langasite-type Ca3Al3TaSi2O14 by DFT (r2SCAN) → electric field gradient Vzz at Si -2.65 ×10²¹ V/m², asymmetry parameter of the electric field gradient at Si 0.00
Tb3WB7 (terbium tungsten boride) (Cmcm) by DFT (r2SCAN) → electric field gradient Vzz at W 22.2 ×10²¹ V/m², asymmetry parameter of the electric field gradient at W 0.09
Zr4AlC2Bi (P-6m2) by DFT (r2SCAN) → electric field gradient Vzz at Al -5.62 ×10²¹ V/m², asymmetry parameter of the electric field gradient at Al 0.00, magnitude of CQ(Al) 19.9 MHz, max. NQR freq. (Al) 5.98 MHz, electric field gradient Vzz at C 0.18 ×10²¹ V/m², asymmetry parameter of the electric field gradient at C 0.00
AuV2Te6 (gold vanadium telluride) (C2/m) by r2SCAN+rVV10 → electric field gradient Vzz at V 1.61 ×10²¹ V/m², asymmetry parameter of the electric field gradient at V 0.33, magnitude of CQ(V) 2.03 MHz, max. NQR freq. (V) 0.430 MHz